First-principles data

We ran B2GP-PLYP-D3(BJ)//ωB97X-D3(BJ) on gaseous BH(OH2) (name: aquahydridoboron) (remark: not checked against measurements; a structure keeps a stray imaginary mode; the neutral has a lower form) and found that its vertical ionization energy is 6.99 eV and its adiabatic ionization energy is 6.46 eV.